According to HISS, the (110) surface of MgSnSb2 [I-42d] (6.9 Å film) has a calculated band gap of 0.78 eV.